methylated a-SiO2 (SiOCH model, 2.8 Si-CH3/nm², 1.4 OH/nm²) after the reaction O-H* + MoF6 → O-MoF5* + HF, reaction MoF5* + H2 → MoHF4* + HF, supercell area of 1.45 nm² | r2SCAN+rVV10 (remark: one patch of a glass that a learned potential made; the slab may have a lower form) | dTS(H–F) of the bond formed in the reaction: 1.21 angstrom | dTS(Mo–H) of the bond formed in the reaction: 1.89 angstrom | H-H separation in the transition state, bond broken in the reaction: 0.95 angstrom | dTS(Mo–F) of the bond cleaved in the reaction: 2.17 angstrom | minimum possible magnitude of the transition state's imaginary frequency: 711 cm⁻¹ | ΔZPE‡ relative to the separated reactants: 0.13 eV